Calculations on Sm replacing Ba in Ba₄TiSb₄ (#137) with r2SCAN+rVV10 with HSE06 band edges yield a luminescence band width at 300 K for capture of a hole by the defect with charge 0 of 0.22 eV. Calculations on O vacancy in InSbO4 (P21/c) (site 4e at 0.17 0.17 0.37) with r2SCAN with HSE06 band edges (remark: further charges may be stable) yield a luminescence band width at 300 K for capture of a hole by the defect with charge +1 of 0.62 eV.